Simulation summary

transition-state theory on RPBE//r2SCAN+rVV10 predicts that the reaction SiH3* → SiH2* + H* (decomposition of an adsorbed fragment; the group's H moves to a surface Ge atom that is three or more bonds from its site, and its Si atom bonds to a surface Ge atom that is two bonds from its site) at the two atoms of one dimer (Ge-SiH3 and Ge-H) on otherwise clean Si(001)-2×1, with its top layer of Ge (2.36 nm² cell) (remark: r2SCAN+rVV10 missed its lab check on barriers; a state with two lone dangling bonds may have a lower, spin-polarized form) has a log10 of k in 1/s for the activated step at a temperature of 400 °C of -0.1, a log10 of k in 1/s for the activated step at a temperature of 600 °C of 2.6, a log10 of k in 1/s for the activated step at a temperature of 800 °C of 4.3 and a log10 of k in 1/s for the activated step at a temperature of 1000 °C of 5.5.
transition-state theory on rev-vdW-DF2//r2SCAN+rVV10 predicts that the reaction O-HfCl3* + glycol → O-HfCl2(OCH2CH2OH)* + HCl (co-reactant's ligand exchange; following O-H* + HfCl4 → O-HfCl3* + HCl; the grafted Hf is bonded to one O and one OH of the surface) on α-cristobalite SiO2(101) with 4.9 single silanols per nm² (1.63 nm² cell) (remark: r2SCAN+rVV10 missed its lab check on barriers; a lower path may exist; the products lie above the transition state) has a log10 of the surface reaction rate constant in s⁻¹, starting from the adsorbed state, at 100 °C of 4.6, a log10 of the surface reaction rate constant in s⁻¹, starting from the adsorbed state, at 200 °C of 6.2, a log10 of the surface reaction rate constant in s⁻¹, starting from the adsorbed state, at 300 °C of 7.3 and a log10 of the surface reaction rate constant in s⁻¹, starting from the adsorbed state, at 400 °C of 8.0.
transition-state theory on HSE06-D3(BJ)//r2SCAN+rVV10 gives the etch step *OH + *OH → *O + H2O(g) (H2O forming from OH and a neighbouring OH; once the site has reacted with 2 HF) on bare tetragonal SrTiO3(001), SrO-ended (1.21 nm² cell) (remark: not checked against measurements; the initial surface may have a lower form; the products lie above the transition state) a log10 of the rate constant of the barrier-crossing step at 25 °C, with k in s⁻¹ of -2.1, a log10 of the rate constant of the barrier-crossing step at 250 °C, with k in s⁻¹ of 5.0 and a log10 of the rate constant of the barrier-crossing step at 600 °C, with k in s⁻¹ of 8.8.
transition-state theory on HSE06-D3(BJ)//r2SCAN+rVV10 gives the reaction SiH4(g) → SiH3* + H* (dissociative adsorption) at the two atoms of the upper terrace's last dimer (bare Si and bare Si) on clean, stepped (001) surface of silicon (2×1, SB steps, rebonded edge) (cell cross-section 4.73 nm² parallel to the surface) (remark: r2SCAN+rVV10 missed its lab check on barriers; the steps were kept buckled, though a level form with spins is lower in some methods) a log10 of the surface reaction rate constant in s⁻¹, starting from the adsorbed state, at 800 °C of 9.9 and a log10 of the surface reaction rate constant in s⁻¹, starting from the adsorbed state, at 1000 °C of 10.2.
transition-state theory on RPBE//r2SCAN+rVV10 gives the reaction WCl5 → WCl4* + Cl* (dissociative adsorption) on bare Ir(111) facet (cell cross-section 1.02 nm² parallel to the surface) (remark: r2SCAN+rVV10 missed its lab check on barriers) a log10 of the surface reaction rate constant in s⁻¹, starting from the adsorbed state, at 100 °C of 9.7, a log10 of the surface reaction rate constant in s⁻¹, starting from the adsorbed state, at 200 °C of 10.3, a log10 of the surface reaction rate constant in s⁻¹, starting from the adsorbed state, at 300 °C of 10.8 and a log10 of the surface reaction rate constant in s⁻¹, starting from the adsorbed state, at 400 °C of 11.1.
transition-state theory on ωB97M-V//r2SCAN+rVV10 predicts that the etch step *Ga + *OH + HI(g) → *Ga-I + H2O(g) (HI turning OH into H2O) on GaAs(110), with one OH on each top Ga and one H on each top As (simulation cell with a 1.35 nm² cross-section parallel to the surface) (remark: not checked against measurements; a higher saddle may lie on the way; the saddle covers only a later part of the step; the surface is metastable, as it has a lower form) has a log10(k [s⁻¹]) from the initial minimum at 25 °C of 11.4, a log10(k [s⁻¹]) from the initial minimum at 250 °C of 11.7 and a log10(k [s⁻¹]) from the initial minimum at 600 °C of 11.9.
transition-state theory on RPBE//r2SCAN+rVV10 predicts that the etch step (*N)2(*NH)Si(CH3) + HF(g) + H2O(g) → (*N)2(*NH)SiF + CH4(g) + H2O(g) (HF replacing CH3, with H2O as the proton's relay) on NH₂/NH-terminated β-Si₃N₄(0001) (6.0 NH₂/nm², 6.0 NH/nm²) (computational cell spanning 1.50 nm² in the surface plane) (remark: r2SCAN+rVV10 missed its lab check on barriers) has a log10 k (k in s⁻¹, reaction from the adsorbed state, 25 °C) of -20.4, a log10 k (k in s⁻¹, reaction from the adsorbed state, 250 °C) of -6.3 and a log10 k (k in s⁻¹, reaction from the adsorbed state, 600 °C) of 1.2.
transition-state theory on RPBE//r2SCAN+rVV10 predicts that the etch step (*Ge)3GeH + HF(g) + NH3(g) → (*Ge)3GeF + H2(g) + NH3(g) (HF replacing H, with NH3 as the proton's relay) on H-terminated Ge(111) (one H per surface Ge atom) (computational cell spanning 1.25 nm² in the surface plane) (remark: r2SCAN+rVV10 missed its lab check on barriers) has a log10 k (k in s⁻¹, reaction from the adsorbed state, 25 °C) of -9.4 and a log10 k (k in s⁻¹, reaction from the adsorbed state, 250 °C) of -0.4.
transition-state theory on r2SCAN+rVV10 gives the reaction NH3 → NH2* + H* (dissociative adsorption) on bare amorphous InGaZnO4 (1.16 nm² cell) (remark: this method missed its lab check on barriers; one patch of a glass that a learned potential made) a base-10 logarithm of the forward reaction rate constant (s⁻¹) from the adsorbed complex at 100 °C of 2.0, a base-10 logarithm of the forward reaction rate constant (s⁻¹) from the adsorbed complex at 200 °C of 4.3, a base-10 logarithm of the forward reaction rate constant (s⁻¹) from the adsorbed complex at 300 °C of 5.7 and a base-10 logarithm of the forward reaction rate constant (s⁻¹) from the adsorbed complex at 400 °C of 6.8.
transition-state theory on HSE06-D3(BJ)//r2SCAN+rVV10 predicts that the reaction Sn (second layer) + Si (top layer) → Sn (top layer) + Si (second layer) (direct exchange between the top two layers; the two bonded atoms swap places directly, with no adatom or vacancy to help) on clean strained Si(001)-(2×1), ε∥ = +1.5% (cell cross-section 2.44 nm² parallel to the surface) (remark: not checked against measurements; a bare dimer is flat rather than buckled in some state; on this stretched face a flat dimer may be lower) has a log10 of k in 1/s for the activated step at a temperature of 400 °C of 3.2, a log10 of k in 1/s for the activated step at a temperature of 600 °C of 5.5, a log10 of k in 1/s for the activated step at a temperature of 800 °C of 7.0 and a log10 of k in 1/s for the activated step at a temperature of 1000 °C of 8.0.
transition-state theory on rev-vdW-DF2//r2SCAN+rVV10 gives the reaction O-H* + O-WCl4* → (O)2WCl3* + HCl (later ligand exchange; following O-H* + WCl5 → O-WCl4* + HCl; the grafted W is bonded to one O of the surface) on hydroxylated α-Al2O3(0001), with 15.3 bridging OH per nm² (1.37 nm² cell) (remark: r2SCAN+rVV10 missed its lab check on barriers) a log10 of k in 1/s for the activated step at a temperature of 100 °C of 6.6, a log10 of k in 1/s for the activated step at a temperature of 200 °C of 7.8, a log10 of k in 1/s for the activated step at a temperature of 300 °C of 8.7 and a log10 of k in 1/s for the activated step at a temperature of 400 °C of 9.2.
transition-state theory on RPBE//r2SCAN+rVV10 gives the reaction O-H* + (O)2Hf(C5H5)(NMe2)* → (O)3Hf(C5H5)* + HNMe2 (later ligand exchange; following O-H* + HfCp(NMe2)3 → O-Hf(C5H5)(NMe2)2* + HNMe2 and then O-H* + O-Hf(C5H5)(NMe2)2* → (O)2Hf(C5H5)(NMe2)* + HNMe2; the grafted Hf is bonded to three O of the surface) on hydroxylated (1̄11) surface of monoclinic HfO₂, bearing 2.3 terminal and 2.3 bridging OH groups per square nanometre (cell cross-section 1.31 nm² parallel to the surface) (remark: r2SCAN+rVV10 missed its lab check on barriers; the products lie above the transition state) a log10 of k in 1/s for the activated step at a temperature of 100 °C of -4.6, a log10 of k in 1/s for the activated step at a temperature of 200 °C of -0.9, a log10 of k in 1/s for the activated step at a temperature of 300 °C of 1.6 and a log10 of k in 1/s for the activated step at a temperature of 400 °C of 3.3.
transition-state theory on RPBE//r2SCAN+rVV10 gives the reaction BH2* → BH* + H* (decomposition of an adsorbed fragment; the group's H moves to a surface C atom that is two bonds from its site) at two neighbouring atoms of a step's edge (C-BH2 and bare C) on otherwise H-terminated 4H-SiC(0001) with bilayer steps (cell cross-section 2.62 nm² parallel to the surface) (remark: r2SCAN+rVV10 missed its lab check on barriers) a log10 of k in 1/s for the activated step at a temperature of 1100 °C of 10.4, a log10 of k in 1/s for the activated step at a temperature of 1350 °C of 10.8 and a log10 of k in 1/s for the activated step at a temperature of 1600 °C of 11.1.
transition-state theory on rev-vdW-DF2//r2SCAN+rVV10 predicts that the etch step *AuF2 + *F → AuF3(g) (the Au is an adatom, and takes F from the terrace) on (111) surface of gold carrying 0.9 F per nm² on the terrace (simulation cell with a 1.16 nm² cross-section parallel to the surface) (remark: not checked against measurements; the products lie above the transition state) has a log10 of the rate constant of the barrier-crossing step at 25 °C, with k in s⁻¹ of -0.7, a log10 of the rate constant of the barrier-crossing step at 250 °C, with k in s⁻¹ of 4.9 and a log10 of the rate constant of the barrier-crossing step at 600 °C, with k in s⁻¹ of 7.8.
transition-state theory on RPBE//r2SCAN+rVV10 predicts that the reaction H* + H* → H2(g) (recombinative desorption) at neighbouring atoms of two dimers in one row (Si-H and Si-H) on H-covered Si(001)-2×1, with one Ga atom in the nearest like top site that isn't bonded to the site (no H on Ga, 2.36 nm² cell) (remark: r2SCAN+rVV10 missed its lab check on barriers) has a log10 of k in 1/s for the activated step at a temperature of 400 °C of -1.3, a log10 of k in 1/s for the activated step at a temperature of 600 °C of 2.3, a log10 of k in 1/s for the activated step at a temperature of 800 °C of 4.5 and a log10 of k in 1/s for the activated step at a temperature of 1000 °C of 6.1.
transition-state theory on r2SCAN+rVV10 predicts that the etch step *Mo + *Cl → MoCl(g) (the Mo is an adatom, and takes Cl from the terrace) on (110) surface of molybdenum carrying 0.9 Cl per nm² on the terrace (simulation cell with a 1.12 nm² cross-section parallel to the surface) (remark: not checked against measurements; a higher saddle may lie on the way; the products lie above the transition state) has a log10 of the rate constant of the barrier-crossing step at 25 °C, with k in s⁻¹ of 2.5, a log10 of the rate constant of the barrier-crossing step at 250 °C, with k in s⁻¹ of 7.0 and a log10 of the rate constant of the barrier-crossing step at 600 °C, with k in s⁻¹ of 9.3.